Computed values

[EAM (force field)] FeAl in No. 221: B0 = 80 GPa [measured: bulk modulus = 138 GPa (298 K, isothermal)]
[PBE+D3(BJ)] NbWS4 in Cm, +2.4% uniaxial strain along [001]: d_max from W to its first coordination shell = 2.428 Å, mean strain normal to the load axis = -0.399 %